With r2SCAN+rVV10, we obtain for a lone P ad-atom on Cu(100) a distance to the nearest Cu atom (at the easiest hop's saddle) of 2.13 Å, a height above the clean surface's outermost atom (at the easiest hop's saddle) of 1.59 Å, a Bader charge (at the easiest hop's saddle) of -0.31 e and a magnitude of its Hirshfeld spin moment (at the easiest hop's saddle) of 0.00 μB.